When CF₂ on F-terminated wurtzite ZnO(101̄0), 11.9 F per nm² (coverage 0.75 per nm², reacted: split into CF (on O and Zn) and F (on Zn), 1 C-F bond opened) is calculated with HSE06-D3//r²SCAN+rVV10 (remark: not checked against measurements; the surface is metastable, as it has a lower form; other products may be lower), the reactive adsorption energy from the gas (negative if exothermic) is -2.02 eV.
When P42/nmc tetragonal HfO₂, La on 6.25% of cation sites, compensating O vacancies on 1.56% of O sites (polar-phase (111) in-plane lattice, ε∥ = -3%, this phase in its lowest-energy epitaxial orientation, single quasirandom Hf₃₀La₂O₆₃ supercell) is calculated with r²SCAN+rVV10 (remark: not checked against measurements; the tetragonal cell is distorted, and is tetragonal only on average), the min(apc, bpc, cpc) is 5.076 angstrom, the length of the middle pseudocubic axis is 5.103 angstrom and the longest pseudocubic lattice parameter is 5.145 angstrom.